Calculations on YRh3C (space group #221) (-1.5% uniaxial deformation along [111]) with PBE0 yield a calculated band gap of 0.00 eV.